Computed values

the reaction Ru(Me-amd)2(CO)2(g) + 4 (CH3)2NNH2(g) → Ru(s) + 4 CH3NCH2(g) + 8 HCN(g) + 2 CO(g) + 11 H2(g), Me-amd: N,N'-dimethylacetamidinate by CCSD(T) with measured sublimation enthalpies -> ΔH_298K for the reaction 11.20 eV
BH2Cl* dissociation to BHCl* + H* at the (111) surface of rhodium by RPBE//rev-vdW-DF2 (remark: no saddle was found on the path; further bonds break past the saddle; the top lies below the separated reactants or products) -> E_max(proposed path) − E(adsorbed reactant) -0.01 eV, highest energy on the proposed pathway, relative to the vapor-phase reactant -1.45 eV
7-atomic-layer N-terminated rock-salt TiN(111) interlayer between two C11b-type WSi2(110) slabs, layers named in order from the bottom, domain matching 3:7:3 in surface cells, strain within 1%, close-packed rows offset in azimuth by 19° then 19° relative to the preceding layer by DFT-PBEsol (remark: the same calculation in r2SCAN missed its lab check; an idealized interface) -> W_adh of the upper WSi2 on TiN 3.24 J m-2
gas-phase reaction HN(CH3)2 + Si(NH2)(OSiH3)3 → NH3 + Si(OSiH3)3(N(CH3)2), second reactant: a molecular model of an amino group on oxide; surface modeled: silicon oxynitride by r2SCAN-D4//ωB97X-D3(BJ) (remark: not checked against measurements; part of the path wasn't followed, so the barrier may be higher) -> singlet TS enthalpy relative to isolated reactants (T = 298 K) 77.5 kJ/mol